At the binary-encounter-Bethe (BEB) theory on Hartree-Fock orbitals with an ωB97M-V threshold level, gaseous Zn(SMe) (name: (methanethiolato)zinc) (remark: not checked against measurements) shows a total electron-impact ionization cross section at 8 eV of 0.0304 Å², a total electron-impact ionization cross section at 10 eV of 0.574 Å², a total electron-impact ionization cross section at 12 eV of 1.52 Å², a total electron-impact ionization cross section at 15 eV of 2.98 Å², a total electron-impact ionization cross section at 20 eV of 5.20 Å² and a total electron-impact ionization cross section at 30 eV of 7.95 Å².

At the G0W0@r²SCAN + r²SCAN relaxation energies level, an As interstitial in fluorite CaF2 (remark: a lower state may be missing; an unsure finite-size correction; the carriers may be the host's own; a charge may not be stable; the host's gap may be too narrow; not converged with the cell's size; not checked against measurements) shows a (+4/+3) transition level above the valence band of 0.79 eV.

At the ωB97X-D3(BJ) level, the addition RuO4(g) + HI(g) → RuO3(OH)I(g) shows a Hirshfeld charge of Ru in the first reactant of 1.07 e, a H–I bond length (reacting bond, second reactant) of 1.61 Å and a Mayer bond order (MBO) of the reactive H–I bond in the second reactant of 0.99.

At the HSE06 on r²SCAN geometries level, a Ga atom (bonded to 4 O; 2.46 Å from the defect) at interstitial H (charge -1; as a hydroxyl; nearest metals Ga at 2.5 Å, In at 2.7 Å, Zn at 3.0 Å, In at 3.4 Å and In at 3.5 Å) in amorphous InGaZnO4 (cooled at 270 K/ps) (remark: such values missed their lab check; a learned potential made the glass; it may ionize in a larger cell; metals trap two of the electrons, and in HSE06 such forms are almost never as stable as charge +1) shows a ⁷¹Ga C_Q of -15.9 MHz.

According to r²SCAN on PBEsol geometries, randomly placed Ti vacancies in TiAl (P4/mmm) (2.9 per 100 lattice sites, or 6% of the Ti sites) has an approx. Ti share of PDOS(EF) of 98 % and an approx. Al share of PDOS(EF) of 2 %.

At the r²SCAN-D4//ωB97X-D3(BJ) level, the gas-phase dissociative ionization e⁻ + Ir(MeCp)(cod) → Ir(cod)⁺ + MeCp + 2 e⁻ (cod: 1,5-cyclooctadiene) (remark: not checked against measurements) shows an Eth (thermochemical, 0 K) of 10.55 eV.

At the r²SCAN level, Fe-doped polar orthorhombic ZrO2 (Pca2₁) with Fe on 6.25% of cation sites and charge-compensating vacancies on 1.56% of O sites (0 GPa, one Zr30Fe2O63 quasirandom supercell, spatially uniform +P to −P switching, tetragonal pathway) (remark: the same calculation in r2SCAN+rVV10 missed its lab check; real films switch at far lower fields) shows a theoretical intrinsic coercivity from the steepest slope of the polarization-reversal path, forward of 5.8 MV/cm and an intrinsic coercive field for backward switching, from the steepest slope of the energy path of 3.6 MV/cm.

At the transition-state theory on rev-vdW-DF2//r²SCAN+rVV10 level, the reaction H* + H* → H2(g) (recombinative desorption) at neighbouring atoms of two dimers in one row (Si-H and Si-H) on H-covered Si(001)-2×1, calculated in a cell of four dimers (A = 1.18 nm² per surface cell) (remark: r2SCAN+rVV10 missed its lab check on barriers) shows a log10 of the rate constant in s⁻¹ at 400 °C of -1.3, a log10 of the rate constant in s⁻¹ at 600 °C of 2.3, a log10 of the rate constant in s⁻¹ at 800 °C of 4.5 and a log10 of the rate constant in s⁻¹ at 1000 °C of 6.1.

At the r²SCAN on HSE06 geometries level, a vacancy of Zr in monoclinic ZrO2 (P21/c) (charge -1, spin 1/2, about C1 symmetry, nucleus: Zr with 7 O at 2.04 to 2.39 Å, 3.34 Å from the atom with the most spin) (remark: the state is in doubt) shows a CQ(⁹¹Zr) of -42.5 MHz and an integrated spin magnetization in the atom's Voronoi volume of -0.002 electrons.

At the rev-vdW-DF2 level, EtOH adsorbed on W(110), with half a layer of O in threefold hollows (2×1) (coverage 0.88 per nm², intact) (remark: not checked against measurements) shows an adsorption energy, defined as E(adsorbate/surface) − E(surface) − E(free adsorbate) of -0.86 eV.

According to RPBE, cubic SrTiO3 (#221) (cubic perovskite structure, in tension along [110], other stresses relaxed) (remark: in r2SCAN the structure is unstable, or nearly so, even before it's strained) has a σ_true (tension, ε = 45%) of 45.8 GPa, a σ_true (tension, ε = 47.5%) of 45.1 GPa and a σ_true (tension, ε = 50%) of 44.3 GPa.

According to scalar-relativistic MP2, the potassium–bromine neutral-atom pair in isolation (pair energy minus the sum of the isolated-atom energies, lowest state found) (remark: not checked against measurements) has a pair interaction energy at an interatomic distance of 0.4 Å of 2393.8 eV, a pair interaction energy at an interatomic distance of 0.45 Å of 1730.6 eV, a pair interaction energy at an interatomic distance of 0.5 Å of 1248.9 eV, a pair interaction energy at an interatomic distance of 0.6 Å of 704.8 eV, a pair interaction energy at an interatomic distance of 0.7 Å of 436.8 eV and a pair interaction energy at an interatomic distance of 0.8 Å of 286.4 eV.

According to ωB97M-V//ωB97X-D3(BJ), the gas-phase dissociation SiMe2(vinyl)⁻ → SiMe(vinyl)⁻ + CH3 (remark: not checked against measurements) has an E_diss at 0 K of 2.95 eV.

According to r²SCAN, wurtzite AlN containing 25 at.% indium relative to total cations (zero stress, one Al36In12N48 SQS supercell, coherent switching path through the planar layered-hexagonal structure) (remark: not checked against measurements) has a transition-state energy for polarization switching, relative to the initial polar state of 340.5 meV per formula unit, an energy of the polarization-reversed state with respect to the starting state, for a fixed dopant arrangement of 1.3 meV per formula unit and a spontaneous polarization Ps (half the switched charge along c) of 127.3 μC cm⁻².

At the PBEsol ΔSCF on r²SCAN geometries level, B on Al's site next to Si on Al's site in wurtzite AlN (P63mc) (charge +1, atom: B with 3 N at 1.55 Å, part of the defect) (remark: such values missed their lab check, which had only other elements) shows a B 1s core-level shift with respect to B_Al in the 0 charge state of 0.55 eV.

At the r²SCAN ΔSCF level, an O atom (neighbours Ga at 1.85 Å (which has 4 O), Ga at 1.99 Å (4 O), Zn at 1.99 Å (4 O), In at 2.37 Å (5 O); 2.45 Å from the defect) at an O vacancy (charge 0; the missing O was bonded to 2 In and 1 Ga; nearest metals In at 1.6 Å, Ga at 1.9 Å, In at 2.0 Å, Ga at 3.2 Å and Ga at 3.2 Å) in In-Ga-Zn oxide (amorphous, 1:3:2 metal atomic ratio) (remark: not checked against measurements; a learned potential made the glass) shows an O 1s BE shift vs. mean O BE of the defect-free film of 0.32 eV.

According to DD-PBE0 on HSE06 geometries, C on O's site next to a vacancy of O in bixbyite In2O3 (Ia-3) (charge +1, spin 1/2, about C1 symmetry, nucleus: In with 5 O at 2.18 to 2.26 Å and 1 C at 2.21 Å, 2.21 Å from the atom with the most spin) (remark: this charge is never the stable one) has a ¹¹⁵In nuclear quadrupole coupling constant of -207 MHz and an integrated spin magnetization in the atom's Voronoi volume of 0.006 electrons.

According to CCSD(T) with measured sublimation enthalpies and rev-vdW-DF2's formation energy of the solid, the reaction Ni(PF3)4(gas) + 2 SiH3CH3(gas) ⟶ NiSi2(solid) + 4 PF3(gas) + 2 H2(gas) + 2 CH4(gas) has a heat of reaction at 298 K (ΔH) of -0.13 eV.

At the B2GP-PLYP-D3(BJ)//ωB97X-D3(BJ) level, the gas-phase dissociative ionization e⁻ + AlMe2(OiPr) → AlMe(OiPr) + CH3⁺ + 2 e⁻ (remark: not checked against measurements) shows an Eth (thermochemical, 0 K) of 13.23 eV.

According to scalar-relativistic Hartree-Fock, an isolated pair of neutral He and Na atoms (lowest electronic state found, head-on collision, by centre-of-mass energy) (remark: not checked against measurements) has a closest-approach distance at 1 eV of 1.592 Å, a closest-approach distance at 3 eV of 1.296 Å, a closest-approach distance at 10 eV of 1.013 Å, a closest-approach distance at 30 eV of 0.761 Å, a closest-approach distance at 100 eV of 0.4548 Å and a closest-approach distance at 300 eV of 0.2724 Å.

At the transition-state theory on r²SCAN+rVV10 level, one CO2 molecule in hydrogenated amorphous Si network (H12Si108) in which 10% of the atoms are H (site: one cell's bottleneck, ring: 16 Si, center to nearest atom of undisturbed glass: 1.52 Å, shortest contact: C–H 1.97 Å) (remark: not checked against measurements; a learned potential made the glass; for the intact gas, which may also react with the glass; uncertain by an order of magnitude or more; a real film may be far more permeable) shows a decadic logarithm of the gas permeability coefficient in mol·m⁻¹·s⁻¹·Pa⁻¹ for that cell at infinite dilution and 25 °C of -40.9, a decadic logarithm of the gas permeability coefficient in mol·m⁻¹·s⁻¹·Pa⁻¹ for that cell at infinite dilution and 200 °C of -31.7 and a decadic logarithm of the gas permeability coefficient in mol·m⁻¹·s⁻¹·Pa⁻¹ for that cell at infinite dilution and 400 °C of -26.9.

At the transition-state theory on optB88-vdW//r²SCAN+rVV10 level, the reaction O-[C3H9Si]* + MoCl5 → O-MoCl4* + [C3H9Si]Cl at a full inhibitor layer of (dimethylamino)trimethylsilane (bound by SiMe3(NMe2) + H* → SiC3H9* + C2H7N; 0.7 per nm²) on methylated a-SiO2 representing SiOCH, with surface densities of 2.8 nm⁻² for Si-CH3 and 1.4 nm⁻² for OH (1.45 nm² surface unit cell, gas-phase pressure of 10 Pa) (remark: not checked against measurements; one patch of a glass that a learned potential made; the slab may have a lower form; with estimated vibrations) shows an Arrhenius activation energy at 400 °C, relative to the adsorbed state of 1.79 eV, a common logarithm of the forward reaction rate coefficient (per second, from the adsorbed state) at 400 °C of -1.6, a log10 of the rate constant of the reverse reaction in s⁻¹ at 400 °C of -1.3 and a base-10 logarithm of the reactive sticking coefficient, 400 °C of -13.8.

At the PBEsol on HSE06 geometries level, a Si dangling bond (backed by three O) (charge 0; spin moment 1 μB; 3.6 Å into the amorphous SiO2 from the interface; nearest its centre are Si at 0.0 Å, O at 1.6 Å and O at 1.6 Å) in a stack of (001)Si/SiO2 structure (model no. 3) (remark: atoms' shifts narrowly missed their lab check; one small model of the interface) shows a defect-induced initial-state Si 2p CLS of a single atom at 0.0 Å from the centre of the defect of 0.28 eV, a defect-induced ΔEB(O 1s) (initial state, averaged over 3 atoms 1.6 Å from the defect center) of 0.11 eV, a defect-induced initial-state Si 2p CLS of a single atom at 3.0 Å from the centre of the defect of 0.02 eV, a defect-induced ΔEB(Si 2p) (initial state, averaged over 2 atoms 3.2 Å from the defect center) of 0.02 eV, a defect-induced initial-state O 1s CLS of a single atom at 3.4 Å from the centre of the defect of 0.01 eV and a defect-induced initial-state O 1s CLS of a single atom at 3.6 Å from the centre of the defect of 0.01 eV.

According to r²SCAN on r²SCAN+rVV10 geometries, the reaction B-O + HCl → B-Cl + H-O of one molecule with one B-O bond in B/P co-doped amorphous silica (3 B and 2 P per 14 Si, Si28B6P4O75 supercell) (attack on B in one BO3 unit, breaking a representative 1.36 Å bond to the O that bridges 1 B and 1 Si at 137°) (remark: not checked against measurements; the glass is a bond-switching model) has a ΔE(free molecule + empty glass → pre-reaction complex) of 0.17 eV.